Calculated properties

According to GW (G₀W₀@r²SCAN), the (11-20) surface of LaRbSe2 in R-3m (8.8 Å thick film) has a computed smallest direct gap of 4.335 eV.
At the N12-SX level, the (11-20) surface of AsCa2Cu2P in P-6m2 (6.1 Å thick film) shows an ionization potential of 4.33 eV.